{"compound": "reactant complex of the gas-phase reaction Ru(acac)2(CO)2 + C6H5OH → Ru(OC6H5)(acac)(CO)2 + Hacac", "system": "singlet; second reactant: a molecular model of a phenolic hydroxyl; surface modeled: an oxidised carbon mask, or a resist; Hacac: acetylacetone (enol), acac: acetylacetonate", "method": "ωB97X-D3(BJ)", "H-O distance (bond that the reaction forms) [Å]": 1.79, "H-O Mayer bond order (bond that the reaction forms)": 0.04}
{"compound": "reactant complex of the gas-phase protolysis Ru(acac)2(CO)2 + HCOOH → Ru(HCOO)(acac)(CO)2 + Hacac", "system": "singlet; Hacac: acetylacetone (enol), acac: acetylacetonate", "method": "ωB97X-D3(BJ)", "H-O distance (bond that the reaction forms) [Å]": 1.72, "H-O Mayer bond order (bond that the reaction forms)": 0.07}
{"compound": "transition state of the gas-phase silylation Cu(dmap)2 + SiHCl3 → Cu(SiCl3)(dmap) + Hdmap", "system": "doublet path, step 2 of 2; Hdmap: 1-dimethylamino-2-propanol, dmap: 1-dimethylamino-2-propoxide", "method": "ωB97X-D3(BJ)", "H-O distance (bond that the reaction forms) [Å]": 1.01, "H-O Mayer bond order (bond that the reaction forms)": 0.77}
{"compound": "reactant complex of the gas-phase addition Mo((CH3)3CN)2Cl2 + CH3OH → Mo((CH3)3CNH)((CH3)3CN)(CH3O)Cl2", "system": "2S+1 = 1", "method": "ωB97X-D3(BJ)", "H-O distance (bond that the reaction breaks) [Å]": 0.97, "H-O Mayer bond order (bond that the reaction breaks)": 0.92, "Mo-O distance (bond that the reaction forms) [Å]": 2.31, "Mo-O Mayer bond order (bond that the reaction forms)": 0.33, "H-N distance (bond that the reaction forms) [Å]": 3.31, "H-N Mayer bond order (bond that the reaction forms)": 0.00}
{"compound": "the reactant complex of the gas-phase reaction MoO2(acac)2 + SiH3NHSiH3 → MoO2(N(SiH3)2)(acac) + Hacac", "system": "singlet; second reactant: a molecular model of an imide bridge; surface modeled: silicon nitride; Hacac: acetylacetone (enol), acac: acetylacetonate", "method": "ωB97X-D3(BJ)", "H-O distance (bond that the reaction forms) [Å]": 2.04, "H-O Mayer bond order (bond that the reaction forms)": 0.00}
{"compound": "gas-phase reaction Ru(acac)2(CO)2 + C6H5OH → Ru(OC6H5)(acac)(CO)2 + Hacac", "system": "second reactant: a molecular model of a phenolic hydroxyl; surface modeled: an oxidised carbon mask, or a resist; Hacac: acetylacetone (enol), acac: acetylacetonate", "method": "ωB97X-D3(BJ)", "H-O distance (new bond in the second product) [Å]": 1.01, "H-O Mayer bond order (new bond in the second product)": 0.86}